PtAl2 (Fm-3m), fluorite-type structure, in uniaxial strain normal to (100), lateral lattice held / r2SCAN (remark: past the first instability in r2SCAN) / bond length d of the most stretched Al–Al pair at a tensile strain of 27%: 3.746 Å / bond length d of the most stretched Al–Al pair at a tensile strain of 30%: 3.834 Å / bond length d of the most stretched Al–Al pair at a tensile strain of 33%: 3.923 Å / bond length d of the most stretched Al–Al pair at a tensile strain of 36%: 4.011 Å / bond length d of the most stretched Al–Al pair at a tensile strain of 39%: 4.100 Å / bond length d of the most stretched Al–Al pair at a tensile strain of 42%: 4.188 Å